DFT results

Within r2SCAN, hexagonal HfTiGe (P-62m, #189) (uniaxial strain ε = -1% along [11-20]) is found to have an average lateral strain of 0.290 %.
trigonal InGa₂Al₃As₆ (P3m1, #156) (uniaxial strain ε = +1.6% along [11-20]) was studied in HSE06, where its average lateral strain equals -0.152 %.
WNi4Al3 (I4/mmm) (-1% uniaxial strain along [001]) was studied in r2SCAN, where its average lateral strain equals 0.394 %.
Within PBEsol, hexagonal Eu₂AgAuAs₂ (P-6m2, #187) (uniaxial strain ε = +1% along [1-100]) is found to have an average lateral strain of -0.388 %.
Within PBEsol, trigonal Fe₃Ir₂Ni₅ (P3m1, #156) (uniaxial strain ε = +1.5% along [0001]) is found to have an average lateral strain of -0.321 %.
tetragonal Co₂B (dicobalt boride) (I4/mcm, #140) (uniaxial strain ε = -1% along [110]) was studied in PBEsol, where its average lateral strain equals 0.357 %.
tetragonal Rb₂TiBrCl₅ (I4mm, #107) (uniaxial strain ε = +2.25% along [110]) was studied in HSE06, where its average lateral strain equals -0.718 %.
Within PBEsol, trigonal LaLuO₃ (lanthanum lutetium oxide) (P3m1, #156) (uniaxial strain ε = -1.5% along [11-20]) is found to have an average lateral strain of 0.798 %.
wurtzite magnesium telluride (uniaxial strain ε = -1.5% along [11-20]) was studied in HSE06, where its average lateral strain equals 0.493 %.
magnesium metagermanate ilmenite (uniaxial strain ε = -1% along [1-100]) was studied in HSE06, where its average lateral strain equals 0.272 %.
3R graphite (carbon) (uniaxial strain ε = +2.4% along [1-100]) was studied in rev-vdW-DF2, where its average lateral strain equals -0.130 %.
Within r2SCAN, tetragonal La₅SbBi₄ (I4/m, #87) (uniaxial strain ε = -2% along [001]) is found to have an average lateral strain of 0.311 %.
Ga2AlB2P5 (R3m) (+1% uniaxial strain along [0001]) was studied in r2SCAN, where its average lateral strain equals -0.188 %.
hexagonal MnFe₆Ge₆ (P6/mmm, #191) (uniaxial strain ε = +2% along [11-20]) was studied in r2SCAN, where its average lateral strain equals -0.417 %.
Within r2SCAN, tetragonal V₅Cr₃ (P4/mmm, #123) (uniaxial strain ε = -1% along [110]) is found to have an average lateral strain of 0.541 %.
delta-tungsten mononitride (uniaxial strain ε = +3% along [0001]) was studied in r2SCAN, where its average lateral strain equals -0.912 %.
Within r2SCAN, BaTiSe3 (P63/mmc) (-1% uniaxial strain along [0001]) is found to have an average lateral strain of 0.180 %.
rhombohedral Be₂HgZn₂Se₅ (R3m, #160) (uniaxial strain ε = +1.5% along [11-20]) was studied in r2SCAN, where its average lateral strain equals -0.424 %.
O3-sodium cobalt oxide (uniaxial strain ε = +1% along [1-100]) was studied in PBEsol, where its average lateral strain equals -0.248 %.
trigonal MnCo₃Al₂ (P-3m1, #164) (uniaxial strain ε = +3% along [0001]) was studied in PBEsol, where its average lateral strain equals -0.560 %.
Within HSE06+D3, trigonal Li₂TeCl₆ (P-31m, #162) (uniaxial strain ε = +3% along [1-100]) is found to have an average lateral strain of -0.669 %.
Within r2SCAN, rhombohedral Zr₂WTi₂C₅ (R3m, #160) (uniaxial strain ε = +2% along [0001]) is found to have an average lateral strain of -0.436 %.
Within r2SCAN+D3(BJ), trigonal Hf₂ZrNbS₈ (P3m1, #156) (uniaxial strain ε = +0.8% along [1-100]) is found to have an average lateral strain of -0.142 %.
trigonal NiPtO₄ (P-3m1, #164) (uniaxial strain ε = -3% along [0001]) was studied in r2SCAN+rVV10, where its average lateral strain equals 0.274 %.
hexagonal Hf₄ScGaN₂ (P-6m2, #187) (uniaxial strain ε = -1% along [1-100]) was studied in r2SCAN, where its average lateral strain equals 0.240 %.
Within r2SCAN, In3AsSb2 (P-3m1) (-1.6% uniaxial strain along [0001]) is found to have an average lateral strain of 0.589 %.
Within r2SCAN, rhombohedral Hg₃Be₂S₅ (R3m, #160) (uniaxial strain ε = -3% along [0001]) is found to have an average lateral strain of 1.290 %.
trigonal Ba₂AlGaSn₂H₂ (P3m1, #156) (uniaxial strain ε = +0.75% along [0001]) was studied in r2SCAN, where its average lateral strain equals -0.112 %.
Within r2SCAN, trigonal Si₅Ge₆C (P3m1, #156) (uniaxial strain ε = +1.5% along [0001]) is found to have an average lateral strain of -0.240 %.
Within HSE06, hexagonal La₂YScO₆ (P-6m2, #187) (uniaxial strain ε = -2% along [0001]) is found to have an average lateral strain of 0.392 %.
Within r2SCAN, hexagonal SrNiCuSi (P6₃mc, #186) (uniaxial strain ε = -0.8% along [11-20]) is found to have an average lateral strain of 0.211 %.
Within HSE06+D3, hexagonal TlGaSSe (P6₃mc, #186) (uniaxial strain ε = +1.2% along [11-20]) is found to have an average lateral strain of -0.309 %.